Simulation summary

When gaseous ZrF4(OH2) (name: aquatetrafluorozirconium) is calculated with r2SCAN-D4//ωB97X-D3(BJ) (remark: not checked against measurements; DFT may falsely share the charge between the ion's pieces), the adiabatic IE to a weakly bound cationic complex of fragments is 11.61 eV.
When perovskite SrTiO3 with 4 Ca for Sr in 8 formula units (one quasi-random cell, (001) film at -2% biaxial strain, space group P42mc, pseudocubic axes a ≤ b) is calculated with DFT-LDA (remark: not checked against measurements; the perovskite cell's tilts and polarity may come from its cation order; for one orientation of the dopants; the cell is polar, so this may be a frozen ferroelectric's response; omits the quantum motion that keeps real SrTiO3 non-polar; includes local shifts around the defects), the P_ionic from formal oxidation states is 36.2 μC/cm2.
When HfCl4 adsorbed on a full inhibitor layer of benzaldehyde (bound by benzaldehyde → C7H5O* + ½ H2; 2.5 per nm²), less one molecule per cell, on bare Ru(0001) (1.57 nm² cell) is calculated with r2SCAN+rVV10 (remark: not checked against measurements), the energy change on adsorption of the intact molecule (negative if bound) is -1.63 eV.
We ran RPBE//rev-vdW-DF2 on SiIN(C(CH3)(NCH3))(CH3) adsorbed on the Si-terminated (111) surface of CoSi2 (remark: the same calculation in rev-vdW-DF2 missed its lab check) and found that its E_f vs. CH4(g), NH3(g), SiH4(g), HI(g) and H2(g) is 3.82 eV.
We ran DD-PBE0 on HSE06 geometries on an arsenic vacancy in zinc-blende gallium arsenide (charge 0, spin 1/2, about Cs symmetry, nucleus: As with 4 Ga at 2.45 to 2.49 Å, 2.49 Å from the atom with the most spin) (remark: this charge is never the stable one; the isotropic part lacks core polarization) and found that its A_iso(⁷⁵As) is 104 MHz and its axial component T of the As-75 hyperfine tensor (A∥ = a_iso + 2T) is 13.9 MHz.
When an In atom (neighbours O at 2.12, 2.13, 2.16, 2.35 and 2.48 Å; H at 1.88 Å; nearest metal Ga at 3.08 Å; 1.88 Å from the defect) at interstitial H (charge -1; as H on metal; nearest metals In at 1.9 Å, Ga at 2.0 Å, Zn at 2.6 Å, Ga at 3.1 Å and Zn at 3.4 Å) in InGaZnO4 in the amorphous state is calculated with HSE06 on r2SCAN geometries (remark: such values missed their lab check, which had only other elements; a learned potential made the glass; usually not the lowest form at this charge), the ¹¹⁵In quadrupolar coupling constant C_Q is -126 MHz and the η_Q is 0.46.
We ran PBEsol ΔSCF on r2SCAN+rVV10 geometries on a surface Hf atom (bonded to 6 O and H; 1.0 Å below the adsorbate-free surface's top heavy atom) beside reacted SiH4 (split into SiH3 (on Hf and O) and H (on Hf)) on bare (001) surface of monoclinic HfO2 (coverage 0.95 × 10¹⁴ cm⁻²) (remark: its lab check passed, but had no case like this; the surface is metastable, as it has a lower form; its calibration, in a metal, may not carry over; other products may be lower; less sure for a transition metal in a compound) and found that its Hf 4f7/2 BE (vs. E_vac of the adsorbate-free surface, one-point calibration to experiment) is 21.56 eV.
We ran r2SCAN+rVV10 on the reaction Si-O + HCl → Si-Cl + H-O of one molecule with one Si-O bond in SiO2 in the amorphous state (at one 1.63 Å bond picked for a low product, with the attacked Si bonded to 4 O, and the leaving O to 2 Si at an angle of 143° to the bond, with the molecule beside it, before it reacts) (remark: a learned potential made the glass) and found that its atoms-in-molecules (AIM) charge on the Si undergoing attack is 3.27 e, its atoms-in-molecules (AIM) net charge of the leaving oxygen is -1.63 e, its net atomic charge of the molecule's Cl from Bader analysis is -0.34 e and its partial charge (Bader) on the transferred H is 0.34 e.
When PF adsorption on Si-terminated MnP-type RhSi(011), axes ordered b < a < c is calculated with rev-vdW-DF2, the adsorbate net charge from Bader charge analysis is -0.27 e, the ΔΦ_ads at an area of 1.58 nm² per adsorbate is 0.14 eV and the ω_max of the adsorbate (harmonic) is 719 cm^-1.
When GaN (gallium nitride) [P63mc, #186] (wurtzite-type, stretched along [10-11] with transverse and shear stresses relaxed to zero) is calculated with GGA-PBEsol, the σ_true (tension, ε = 1%) is 2.46 GPa, the σ_true (tension, ε = 2.5%) is 6.19 GPa, the σ_true (tension, ε = 5%) is 12.4 GPa, the σ_true (tension, ε = 7.5%) is 18.3 GPa, the σ_true (tension, ε = 10%) is 23.8 GPa and the σ_true (tension, ε = 12.5%) is 28.7 GPa.
We ran HSE06 on r2SCAN geometries on an O atom (neighbours In at 2.10 Å (which has 6 O), Zn at 2.17 Å (5 O), In at 2.29 Å (5 O), In at 2.35 Å (4 O); 2.88 Å from the defect) at an O vacancy (charge +1; the missing O was bonded to 2 In and 2 Zn; nearest metals In at 2.3 Å, In at 2.3 Å, Zn at 2.7 Å, Zn at 3.1 Å and In at 3.7 Å) in In-Ga-Zn oxide (amorphous, 2:1:2 metal atomic ratio) (remark: not checked against measurements; a learned potential made the glass; it may ionize in a larger cell; this form is never the stable one in HSE06) and found that its ¹⁷O isotropic hfcc is -88.0 MHz, its smallest-magnitude principal value of the ¹⁷O hyperfine tensor is -79.0 MHz, its intermediate-magnitude principal value of the ¹⁷O hyperfine tensor is -80.0 MHz and its principal ¹⁷O hyperfine coupling constant of largest magnitude is -106 MHz.
When Ge-Si bond breaking by OH⁻(aq) in SiGe modeled as a Ge(SiH3)2(OH)-SiH3 cluster (3 additional explicit water molecules, 1 M etchant, direct pathway without adduct formation) is calculated with ωB97M-V/C-PCM//B3LYP-D4 (remark: this method missed its lab check), the G(reactant complex) − G(separated reactants) at 25 °C is 8.6 kJ/mol, the Gibbs free energy change from the separated reactants to the bond-cleaved intermediate bearing a new group on the central atom at 25 °C is 70.3 kJ/mol, the G_rel of the 2nd TS (H transfer, 25 °C, reference: reactants at infinite separation) is 81.3 kJ/mol and the ΔG of the product complex vs. separated reactants (25 °C) is 5.5 kJ/mol.